Calculations on Hf2TiO6 (space group Pbcn) with r²SCAN, with faces that a learned potential relaxed and DFT didn't yield an E_f (5 nm NP, from slabs relaxed by MLIP, not DFT) of -3.481 eV/atom.

Calculations on ScTi (space group Pbcm) with r²SCAN+rVV10, with faces that a learned potential relaxed and DFT didn't yield an E_f (5 nm NP, from slabs relaxed by MLIP, not DFT) of 0.327 eV/atom.